First-principles data

When NiGa₂S₄ [C2/m] ((001) in-plane biaxial strain of -1.5%) is calculated with rev-vdW-DF2, the N(E) within ~0.4 eV of EF is 0.289 states/eV per atom, the largest on-site spin moment is 0.948 μB, the strain energy per atom is 4.158 meV/atom and the mean in-plane stress (negative in compression) is -2.171 GPa.

When Na2ZrF6 [P-31m] is calculated with r2SCAN, the calculated electronic band gap is 7.85 eV.